Calculated properties

Calculations on vacancy-mediated iridium diffusion in Ti₃SiC₂ [P6₃/mmc] (Si-site substitutional–vacancy pair, vacancy also on the Si site) with PBEsol on r2SCAN geometries (remark: not checked against measurements; activation energies built on it missed their lab check) yield an E_m in the (001) plane of 0.75 eV and an energy of the highest solute–vacancy exchange transition state above the lowest-energy solute–vacancy pair of 0.34 eV.
With HSE06 (partly with r2SCAN force constants) + T-matrix, we obtain for I on C's site in C [Fd-3m] (charge +1) (remark: not checked against measurements; from a small supercell, whose images affect the defect strongly; the force constants are rough) a f_res,min from the phonon scattering phase shifts, sharp or broad resonance of 5.8 THz.